First-principles data

formula; space group; system; expt.; theory; remark; result
hcp nickel; P6₃/mmc; -; Ni (Fm-3m): saturation moment per atom = 0.616 μB (extrapolated to 0 K); TASK; -; net spin moment 0.69 μB/atom
TiWSi₂C₄; P3m1; Sn dopant on a Si site (site 2 of 2), 5.56% Sn doping; -; DFT-LDA; doubtful: the cells may differ in a second way, such as a distortion that only some of them made, so their differences needn't come from the stated change; mean density of states in a window of roughly ±0.4 eV centred on E_F 0.257 states/eV per atom
AuBa₂; I4₁/amd; -; -; r2SCAN meta-GGA; -; mean density of states in a window of roughly ±0.4 eV centred on E_F 0.879 states/eV per atom
Al₂LaCaSi₂; C2/m; -; -; r2SCAN meta-GGA; -; theoretical band gap E_g 0.00 eV
RhMnP; Pnma; -; -; rMS-RPBEl; -; theoretical band gap E_g 0.00 eV
Cu₂LuSi₂; I4/mmm; -; -; HSE06 hybrid DFT; doubtful: it includes the strain energy of another functional's geometry; heat of formation -0.56 eV/atom
Nb₇TaAsP₇; P2; neutral Ta on the Nb site (site 1 of 5), pure-element reservoirs, 32-atom supercell; -; DFT (PBEsol); -; formation energy E_f 0.15 eV
Cu₈Ag; R3̄; (101̄1) facet, thickness t = 15.1 Å; -; SG4; -; electron work function 4.27 eV
Heusler Co₂FeGe; -; -; a = 5.738 Å (298 K); DFT (PBEsol); -; cell parameter a 5.651 angstrom
AuCs₅As₂; R3̄m; (112̄0) facet, thickness t = 6.1 Å; -; HSE12; -; electron affinity 0.98 eV
α-niobium(IV) oxide; I4₁/a; neutral vacant Nb site (site 2 of 2), supercell size: 48 atoms; -; HSE06 hybrid DFT; -; theoretical energy separation between the highest filled and lowest empty states 0.000 eV
W3MoRu12; Pmm2; -; -; HSE06 hybrid DFT; -; mean density of states in a window of roughly ±0.4 eV centred on E_F 0.835 states/eV per atom